Simulation summary

FeNi₃ (I4/mmm, no. 139); r2SCAN; elastic constant C11: 286 GPa; elastic constant C12: 173 GPa; elastic constant C13: 168 GPa; elastic constant C33: 298 GPa; elastic constant C44: 127 GPa; elastic constant C66: 144 GPa